r2SCAN run on HfO2 (Pca21), Sr on Hf's site next to Y on Hf's site finished: metastable trap level Et − Ev (2-/-) = 0.61 eV, metastable trap level Et − Ev (3-/2-) = 0.58 eV
r²SCAN+rVV10 run on monoclinic NiV2Se4S2 (C2/m) finished: layer thickness between outermost atomic planes = 3.29 Å, d_interlayer (bulk) = 5.96 Å, shortest interlayer contact = 3.52 Å
r²SCAN+rVV10 with HSE06 band edges run on CsSmSiS4 (P212121), Ba on Cs's site, in the growth that favours it most (remark: further charges may be stable) finished: formation energy (EF = Eg/2) = 0.22 eV
RPA+ on HSE06's orbitals run on β-Si3N4, Cr_i diffusion, charge state +1, unpaired electrons: 5 (remark: this method missed its lab check) finished: barrier height for migration in the [0 0 1] direction = 0.09 eV